Compound; Space group; System; Theory; Remark; Result
vertically stacked bilayer of ZrSSe over GaSe (ZrSSe ordered Se-Zr-S from below) in AbbA AcB stacking; -; stacking order: bottom → top, anions: uppercase, in-plane lattices: strained to match; LDA; not checked against measurements; "total energy minus that of the AbbA BaC structure 53.08 meV per unit cell; van der Waals gap (distance between facing atomic planes) 3.629 angstrom; potential step (top vacuum minus bottom vacuum) -124.0 mV"
the reaction SiH3CH3* → SiH2CH3* + H* on Si-terminated tetragonal MoSi2(112) precovered with 5.6 I per nm²; -; 1.24 nm² cell; harmonic transition-state theory on rev-vdW-DF2; "this method missed its lab check on clean surfaces' barriers; the barrier may be far too high, as the path may not begin at the reactant's lowest pose; the surface itself rearranges; the layer rearranges into a higher form than its reference, and a lower one may exist; the search may have missed a lower arrangement of the layer"; log10 of the reactive sticking probability at 300 °C, assuming no blocking by the layer -9.7
amorphous InGaZnO4 of low density (5.53 g/cm³); -; "O atom (neighbours Zn at 1.83 Å (which has 3 O), Ga at 1.84 Å (4 O), In at 2.15 Å (6 O); 3.07 Å from the defect) at an O vacancy (charge +2; the missing O was bonded to 1 Ga and 3 Zn; nearest metals Ga at 2.3 Å, Zn at 2.6 Å, Zn at 3.1 Å, Zn at 3.5 Å and Ga at 3.6 Å)"; r2SCAN with a full core hole; "such values missed their lab check; a learned potential made the glass"; "shift in the O K-edge absorption threshold with respect to the same atom without the defect -0.98 eV; defect-induced shift of the same atom's O K-edge absorption centroid -0.24 eV"
monoclinic HfO2; P21/c; Al on Hf's site next to Nb on Hf's site, in its lowest form at each charge; r²SCAN; not checked against measurements; "relaxation volume in charge state 0 -7.2 Å^3; slope of the defect formation energy versus biaxial strain in the (001) plane (tensile positive) for charge state 0 243 meV/%; strain derivative of the defect formation energy under uniaxial tension along [100], charge state 0 50 meV/%"
near-interface N_O with added H in a-SiO2/a-InGaZnO4 (model 2); -; z = 6.4 Å into amorphous InGaZnO4, with z = 0 at interface 1; HSE06; "one site in one model; includes a wider rearrangement of the stack; an unsure charge correction; its depth differs with its charge; not checked against measurements"; "E_bind (> 0 if bound) relative to interstitial H 5.0 Å into amorphous InGaZnO4, E_F at VBM (a-InGaZnO4) 0.01 eV; H dissociation energy to interstitial H 5.0 Å into a-InGaZnO4, E_F at mid-gap of a-InGaZnO4 0.08 eV"
amorphous In-Ga oxide (In:Ga = 3:1); -; O atom (neighbours Ga at 1.86 Å (which has 5 O), In at 2.15 Å (6 O), In at 2.15 Å (6 O), In at 2.27 Å (6 O)), defect-free, quenched sample 6; r²SCAN; "not checked against measurements; a learned potential made the glass"; initial-state chemical shift of the O 1s binding energy from its mean in the defect-free film 0.02 eV
rhombohedral Bi2Se3; R-3m; Sb on Se's site, on the 6c site with 3 Bi neighbours at a mean 2.85 Å; DD-RSH-CAM; -; "nearest-neighbour Sb–Se distance, charge state +5 2.55 angstrom; Δr(Sb) from the lattice site, q = +5 1.51 angstrom; nearest-neighbour Sb–Bi distance, charge state -1 2.98 angstrom; Δr(Sb) from the lattice site, q = -1 0.42 angstrom"
H loss from adsorbed Ni(CH2CHCH2)2 to give Ni(CH2CHCH2)(CH2CHCH)* and H* on the Ni/Si termination of NiSi(111) after preadsorption of 1.7 CH2CHCH2/nm²; -; in-plane cell area 1.16 nm²; optB88-vdW//rev-vdW-DF2; "the same calculation in rev-vdW-DF2 missed its lab check on clean surfaces' barriers; the layer rearranges into a higher form than its reference, and a lower one may exist"; "E_TS − E_IS, with the adsorbed reactant as initial state 0.80 eV; transition-state energy referenced to the vapour-phase reactant -1.37 eV"